DFT results

[transition-state theory on optB88-vdW//r2SCAN+rVV10] clean W(110), reaction [C2H5O]* + HfCl4 → Cl* + [C2H5O]HfCl3 at a full inhibitor layer of ethanol (bound by EtOH → C2H5O* + ½ H2; 6.7 per nm²), less one molecule per cell,, cell footprint 1.48 nm², gas pressure set to 10 Pa (remark: not checked against measurements; from a constrained structure, not a true saddle; the reference layer relaxed to a lower form; the top may be a constrained point on the way into the layer; with estimated vibrations): log10 k_fwd (k_fwd in s⁻¹, adsorbed reactant) at 250 °C = 0.9
[transition-state theory on HSE06-D3(BJ)//r2SCAN+rVV10] a-HfO₂ (6.7 OH/nm²), reaction HfCl4 → HfCl3* + Cl* at a full inhibitor layer of octylphosphonic acid (bound by OctPO3H2 + OH* → PC8H17O3* + H* + H2O; 5.0 per nm²), cell footprint 1.19 nm², gas pressure set to 10 Pa (remark: not checked against measurements; from a constrained structure, not a true saddle; one patch of a glass that a learned potential made; the reference layer relaxed to a lower form; with estimated vibrations): log10 k_fwd (k_fwd in s⁻¹, adsorbed reactant) at 250 °C = -20.5
[transition-state theory on rev-vdW-DF2//r2SCAN+rVV10] clean Cu(111), reaction RuO4 → RuO3* + O* at a full inhibitor layer of octylphosphonic acid (bound by OctPO3H2 → PC8H18O3* + ½ H2; 5.4 per nm²), cell footprint 1.48 nm², gas pressure set to 10 Pa (remark: not checked against measurements; a higher saddle may lie on the way; the inhibitors move aside, over an unknown barrier; with estimated vibrations): log10 k_fwd (k_fwd in s⁻¹, adsorbed reactant) at 250 °C = -10.6
[transition-state theory on rev-vdW-DF2//r2SCAN+rVV10] bare TiN(100), reaction Ru(tmm)(CO)3 → Ru(tmm)(CO)2* + CO* (Ru(tmm)(CO)3 = tricarbonyl(trimethylenemethane)ruthenium) at a full inhibitor layer of diethyl sulfide (bound by Et2S → C2H5S* + C2H5*; 2.2 per nm²), 1.78 nm² cell, gas at 10 Pa (remark: not checked against measurements; a higher saddle may lie on the way; an unconfirmed saddle; its electronic state is in doubt; other bonds change too; with estimated vibrations): log10 k_fwd (k_fwd in s⁻¹, adsorbed reactant) at 250 °C = -7.2
[transition-state theory on optB88-vdW//r2SCAN+rVV10] a-SiO₂ (4.1 OH/nm²), reaction O-[C3H9Si]* + AlH3(NMe3) → O-AlH2(NMe3)* + [C3H9Si]H (AlH3(NMe3) = trihydrido(trimethylamine)aluminium) at a full inhibitor layer of (dimethylamino)trimethylsilane (bound by SiMe3(NMe2) + H* → SiC3H9* + C2H7N; 2.8 per nm²), cell footprint 1.45 nm², gas pressure set to 10 Pa (remark: not checked against measurements; one patch of a glass that a learned potential made; the slab has a lower form; with estimated vibrations): log10 k_fwd (k_fwd in s⁻¹, adsorbed reactant) at 250 °C = 0.9
[transition-state theory on ωB97M-V//r2SCAN+rVV10] a-Al₂O₃ (7.2 OH/nm²), reaction GaCl3 → GaCl2* + Cl* at a full inhibitor layer of aniline (bound by aniline + OH* → C6H6N* + H2O; 4.5 per nm²), cell footprint 1.11 nm², gas pressure set to 10 Pa (remark: not checked against measurements; one patch of a glass that a learned potential made; the slab has a lower form; with estimated vibrations): log10 k_fwd (k_fwd in s⁻¹, adsorbed reactant) at 250 °C = 6.1
[transition-state theory on ωB97M-V//r2SCAN+rVV10] amorphous Si₃N₄ with 4.3×10¹⁴ cm⁻² NH₂ and 4.3×10¹⁴ cm⁻² NH, reaction N-[C6H12BO2]* + Hf(NMe2)4 → N-Hf(NMe2)3* + [C6H12BO2]NMe2 (Hf(NMe2)4 = tetrakis(dimethylamido)hafnium) at a full inhibitor layer of pinacolborane (bound by HBpin + H* → BC6H12O2* + H2; 1.7 per nm²), less one molecule per cell,, cell footprint 1.16 nm², gas pressure set to 10 Pa (remark: not checked against measurements; crowded by its periodic images; its edge-sharing tetrahedra may be unusually reactive; one patch of a glass that a learned potential made; the slab has a lower form; with estimated vibrations): log10 k_fwd (k_fwd in s⁻¹, adsorbed reactant) at 250 °C = -10.2
[transition-state theory on optB88-vdW//r2SCAN+rVV10] Ru(0001), with a quarter layer of O in hcp hollows (2×2), reaction Ru(EtCp)2 → C14H17Ru* + H* (by C-H scission, with the H going to the surface's O; Ru(EtCp)2 = bis(ethylcyclopentadienyl)ruthenium) at a full inhibitor layer of aniline (bound by aniline → C6H6N* + ½ H2; 4.0 per nm²), less one molecule per cell,, 1.76 nm² cell, gas at 10 Pa (remark: not checked against measurements; an unconfirmed saddle; with estimated vibrations): log10 k_fwd (k_fwd in s⁻¹, adsorbed reactant) at 250 °C = 3.0